{"formula": "AgTeSe₂", "sg": "I4/mmm", "xc": "r2SCAN meta-GGA", "remark": "doubtful: it includes the strain energy of another functional's geometry", "energy of mixing from AgTe3 and AgSe3 in the Im-3m structure [meV/atom]": -21.98}